First-principles data

| formula | case | method | remark | ΔE_r (each adsorbed species calculated separately) [eV] |
|---|---|---|---|---|
| reaction EtCpH* → (EtCp)* + H* on Co/Si-terminated CoSi2(110) | EtCpH: 1-ethylcyclopentadiene | optB88-vdW//rev-vdW-DF2 | not checked against measurements | 0.37 |
| reaction [CH3][N]1[SiH]2[N]([CH3])[C]12[CH3]* → cyclo[C(CH3)(NCH3)N(CH3)SiH]* on Ir(111) | - | RPBE//rev-vdW-DF2 | not checked against measurements; a pose with a barely broken bond is lower; a bond is so stretched that an adsorbate may be little more than its pieces | 0.40 |
| Ru(0001) surface reaction CpH_ads → Cp_ads + H_ads | - | RPBE//rev-vdW-DF2 | not checked against measurements | -0.59 |
| the reaction CH3CH2OH* → CH3CH2O* + H* on Mo(110) precovered with 5.3 Br per nm² | 1.12 nm² cell | RPBE//rev-vdW-DF2 | not checked against measurements; the layer rearranges into a higher form than its reference, and a lower one may exist | -0.74 |